TaNbO5 (Pm) by DFT (PBEsol) => lattice parameter a 3.841 Å, cell length b 3.855 Å, unit-cell edge length c 6.774 Å, mass density 6.096 g/cm3, average nearest-neighbour interatomic distance 1.922 Å, β (conventional cell) 106.0 °